Simulation summary

Q: What does transition-state theory on rev-vdW-DF2//r2SCAN+rVV10 (no better than guessing on published processes) give for the initial uptake of MoCl5 after the inhibitor hexafluoroacetylacetone (enol) (100 Pa; a full layer wherever it stays) on clean molybdenum (110) versus OH-terminated amorphous SiO₂ (4.1 OH/nm²) (precursor gas at 10 Pa) (remark: this method missed its lab check on sticking probabilities; first steps on ideal surfaces, not a film's selectivity; one patch of a glass that a learned potential made; the slab has a lower form; this approach missed its lab check on selectivity; uptake on Mo(110) is rough; uptake on SiO2 may be too low)?
A: The log10 of the Mo(110)/SiO₂ uptake rate ratio at 250 °C is -10.5.